Calculated properties

ordered InTe₀.₂₅Se₀.₅S₀.₂₅ (space group Cm, No. 8) / rVV10 / G_H 13.38 GPa / VRH Young's modulus 34.35 GPa / Poisson's ratio (Voigt–Reuss–Hill average) 0.284
ordered Cd₀.₅Hg₀.₅S₀.₂₅Se₀.₂₅Te₀.₅ (space group Cmm2, No. 35) / LDA / G_H 14.24 GPa / VRH Young's modulus 39.14 GPa / Γ-point frequency of the computational cell's topmost phonon branch 253.1 cm^-1 / Poisson's ratio (Voigt–Reuss–Hill average) 0.375 / isotropic aggregate V_P 3.208 km/s / v_t (polycrystal) 1.435 km/s
Ca₃ZnAl₃Ge₂ (space group P6̄2m, No. 189) / PET-OMat-S (machine-learned potential) / G_H 40.48 GPa / VRH Young's modulus 97.33 GPa / elastic stiffness constant C11 99.30 GPa / elastic stiffness constant C12 34.05 GPa / elastic stiffness constant C13 27.93 GPa / elastic stiffness constant C33 111.9 GPa
Fe₂In₃ (space group P3̄m1, No. 164) / PET-OMat-S (machine-learned potential) / G_H 19.49 GPa / VRH Young's modulus 53.43 GPa / elastic stiffness constant C11 96.06 GPa / elastic stiffness constant C12 83.21 GPa / elastic stiffness constant C13 28.21 GPa / elastic stiffness constant C33 148.9 GPa
K₂SrNi₂S₄ (space group C2/m, No. 12) / MACE-MPA-0 (machine-learned potential) / G_H 11.66 GPa / VRH Young's modulus 27.88 GPa / Γ-point frequency of the computational cell's topmost phonon branch 256.4 cm^-1 / Poisson's ratio (Voigt–Reuss–Hill average) 0.195 / isotropic aggregate V_P 3.190 km/s / v_t (polycrystal) 1.963 km/s
Sc3In3SnGe2Al3 (space group P-1) / PET-OMat-S (machine-learned potential) / G_H 26.46 GPa / VRH Young's modulus 70.57 GPa / Γ-point frequency of the computational cell's topmost phonon branch 247.9 cm^-1 / mixing energy relative to ScInSnAl and ScInGeAl in the Pmmm structure 6.270 meV atom⁻¹ / Poisson's ratio (Voigt–Reuss–Hill average) 0.334 / isotropic aggregate V_P 4.352 km/s
Zr2MoN (space group Immm) / PET-MAD-S 1.6 (machine-learned potential) / G_H 45.84 GPa / VRH Young's modulus 124.3 GPa / Poisson's ratio (Voigt–Reuss–Hill average) 0.355 / isotropic aggregate V_P 5.259 km/s / v_t (polycrystal) 2.490 km/s / elastic Debye temperature θ_D 328.2 K
ordered Al₀.₈Ga₀.₂N (space group R3̄m, No. 166) / PBEsol / G_H 206.6 GPa / VRH Young's modulus 488.9 GPa / elastic stiffness constant C11 588.6 GPa / elastic stiffness constant C12 117.5 GPa / elastic stiffness constant C13 65.67 GPa
Mn2Fe7 (space group P-31m) / PET-OMat-S (machine-learned potential) (remark: not the ground state) / G_H 71.09 GPa / VRH Young's modulus 84.25 GPa / elastic stiffness constant C11 164.4 GPa / elastic stiffness constant C12 -36.62 GPa / elastic stiffness constant C13 -79.53 GPa / elastic stiffness constant C33 201.9 GPa
W₃In (space group Pm3̄n, No. 223) / MACE-MPA-0 (machine-learned potential) / G_H 84.52 GPa / VRH Young's modulus 228.7 GPa / elastic stiffness constant C11 460.4 GPa / elastic stiffness constant C12 159.2 GPa / elastic stiffness constant C44 56.24 GPa / Poisson's ratio (Voigt–Reuss–Hill average) 0.353
ordered Ge₀.₅Sn₀.₅S₁.₅Se₀.₅ (space group Pm, No. 6) / rVV10 / G_H 19.87 GPa / VRH Young's modulus 50.75 GPa / Poisson's ratio (Voigt–Reuss–Hill average) 0.277
TiSi2C3 (space group P3m1) / PET-OMAD-S (machine-learned potential) / G_H 86.14 GPa / VRH Young's modulus 224.4 GPa / elastic stiffness constant C11 363.5 GPa / elastic stiffness constant C12 106.3 GPa / elastic stiffness constant C13 90.14 GPa / elastic stiffness constant C33 404.1 GPa
MgCd₂Ge₃As₆ (space group C2, No. 5) / PET-OMat-S (machine-learned potential) / G_H 21.10 GPa / VRH Young's modulus 55.33 GPa / Γ-point frequency of the computational cell's topmost phonon branch 295.9 cm^-1 / Poisson's ratio (Voigt–Reuss–Hill average) 0.311 / isotropic aggregate V_P 3.991 km/s / v_t (polycrystal) 2.090 km/s
Ir₂ZnGa (space group P4/mmm, No. 123) / SevenNet-0 (machine-learned potential) / G_H 37.33 GPa / VRH Young's modulus 106.1 GPa / elastic stiffness constant C11 250.0 GPa / elastic stiffness constant C12 225.2 GPa / elastic stiffness constant C13 200.2 GPa / elastic stiffness constant C33 262.8 GPa
YAgSeTe (space group R3̄m, No. 166) / PET-OMat-S (machine-learned potential) / G_H 14.27 GPa / VRH Young's modulus 39.13 GPa / elastic stiffness constant C11 66.67 GPa / elastic stiffness constant C12 46.88 GPa / elastic stiffness constant C13 38.48 GPa / elastic stiffness constant C33 75.89 GPa
Zn₂BiS (space group R3̄m, No. 166) / SevenNet-l3i5 (machine-learned potential) / G_H 9.65 GPa / VRH Young's modulus 27.32 GPa / elastic stiffness constant C11 72.10 GPa / elastic stiffness constant C12 50.55 GPa / elastic stiffness constant C13 41.06 GPa / elastic stiffness constant C33 80.00 GPa
ordered Sr₀.₅Ca₀.₅N₆ (space group F222, No. 22) / rev-vdW-DF2 / G_H 17.15 GPa / VRH Young's modulus 45.64 GPa / Γ-point frequency of the computational cell's topmost phonon branch 2114 cm^-1 / Poisson's ratio (Voigt–Reuss–Hill average) 0.331 / isotropic aggregate V_P 5.233 km/s / v_t (polycrystal) 2.631 km/s
Zr₃Ir₂In₃ (space group P6̄2m, No. 189) / SevenNet-l3i5 (machine-learned potential) / G_H 28.56 GPa / VRH Young's modulus 79.66 GPa / elastic stiffness constant C11 169.8 GPa / elastic stiffness constant C12 106.0 GPa / elastic stiffness constant C13 105.6 GPa / elastic stiffness constant C33 159.8 GPa
LaYSe₄ (space group C2/m, No. 12) / PBEsol / G_H 16.06 GPa / VRH Young's modulus 44.26 GPa / Γ-point frequency of the computational cell's topmost phonon branch 271.5 cm^-1 / Poisson's ratio (Voigt–Reuss–Hill average) 0.378 / isotropic aggregate V_P 3.863 km/s / v_t (polycrystal) 1.712 km/s
MgRh₂B₂ (space group I4/mmm, No. 139) / MACE-MPA-0 (machine-learned potential) / G_H 78.28 GPa / VRH Young's modulus 200.6 GPa / elastic stiffness constant C11 253.3 GPa / elastic stiffness constant C12 145.7 GPa / elastic stiffness constant C13 108.4 GPa / elastic stiffness constant C33 180.2 GPa
Hg2Zn5STe6 (space group R3m) / PBEsol / G_H 19.60 GPa / VRH Young's modulus 51.84 GPa / elastic stiffness constant C11 75.73 GPa / elastic stiffness constant C12 34.22 GPa / elastic stiffness constant C13 31.70 GPa / elastic stiffness constant C33 92.84 GPa
Nb₂In (space group I4/mmm, No. 139) / PET-OMat-S (machine-learned potential) / G_H 59.88 GPa / VRH Young's modulus 155.1 GPa / elastic stiffness constant C11 193.4 GPa / elastic stiffness constant C12 135.7 GPa / elastic stiffness constant C13 80.86 GPa / elastic stiffness constant C33 170.1 GPa
SrCo₂In₂ (space group I4/mmm, No. 139) / HSE06 (remark: doubtful: the cell is unstable against strain in DFT) / G_H 27.85 GPa / VRH Young's modulus 73.20 GPa / elastic stiffness constant C11 154.1 GPa / elastic stiffness constant C12 17.64 GPa / elastic stiffness constant C13 38.68 GPa / elastic stiffness constant C33 98.23 GPa
ordered K₀.₅Rb₁.₅PdH₂ (space group Amm2, No. 38) / MACE-MPA-0 (machine-learned potential) / G_H 4.91 GPa / VRH Young's modulus 13.46 GPa / Γ-point frequency of the computational cell's topmost phonon branch 1688 cm^-1 / mixing energy relative to Rb₂PdH₂ and K₂PdH₂ in the I4/mmm structure 2.860 meV atom⁻¹ / Poisson's ratio (Voigt–Reuss–Hill average) 0.371 / isotropic aggregate V_P 2.567 km/s
Na2AlGaTe4 (space group I-42m) / SevenNet-l3i5+D3(BJ) (machine-learned potential) / G_H 11.10 GPa / VRH Young's modulus 29.40 GPa / elastic stiffness constant C11 34.02 GPa / elastic stiffness constant C12 27.27 GPa / elastic stiffness constant C13 14.45 GPa / elastic stiffness constant C33 75.80 GPa
CsRb₂TlCl₄ (space group P2/m, No. 10) / PET-OMat-S (machine-learned potential) / G_H 7.01 GPa / VRH Young's modulus 18.07 GPa / Poisson's ratio (Voigt–Reuss–Hill average) 0.289 / isotropic aggregate V_P 2.594 km/s / v_t (polycrystal) 1.414 km/s / elastic Debye temperature θ_D 139.1 K
ordered AlP₀.₂₅As₀.₇₅ (space group P4̄m2, No. 115) / LDA / G_H 43.13 GPa / VRH Young's modulus 109.4 GPa / elastic stiffness constant C11 145.1 GPa / elastic stiffness constant C12 32.06 GPa / elastic stiffness constant C13 59.35 GPa
LaH2I (space group P-3m1) / rVV10 / G_H 19.83 GPa / VRH Young's modulus 50.01 GPa / elastic stiffness constant C11 96.06 GPa / elastic stiffness constant C12 27.07 GPa / elastic stiffness constant C13 10.51 GPa
ordered In₀.₄Ga₀.₂Al₀.₄P (space group I4̄m2, No. 119) / PET-MAD-S 1.6 (machine-learned potential) / G_H 39.92 GPa / VRH Young's modulus 101.3 GPa / elastic stiffness constant C11 134.3 GPa / elastic stiffness constant C12 28.91 GPa / elastic stiffness constant C13 55.89 GPa / elastic stiffness constant C33 109.8 GPa
CuLa₂N₂ (space group I4/mmm, No. 139) / PET-MAD-S 1.6 (machine-learned potential) / G_H 48.28 GPa / VRH Young's modulus 125.5 GPa / elastic stiffness constant C11 172.0 GPa / elastic stiffness constant C12 79.26 GPa / elastic stiffness constant C13 57.91 GPa / elastic stiffness constant C33 207.4 GPa
Rb₂TeO₄ (space group I4/mmm, No. 139) / PET-OMat-S (machine-learned potential) / G_H 29.99 GPa / VRH Young's modulus 74.28 GPa / elastic stiffness constant C11 155.8 GPa / elastic stiffness constant C12 22.19 GPa / elastic stiffness constant C13 17.94 GPa / elastic stiffness constant C33 52.64 GPa
Ga4Bi2AsSb (space group P3m1) / PBEsol / G_H 24.95 GPa / VRH Young's modulus 63.88 GPa / elastic stiffness constant C11 82.51 GPa / elastic stiffness constant C12 35.34 GPa / elastic stiffness constant C13 24.32 GPa / elastic stiffness constant C33 103.7 GPa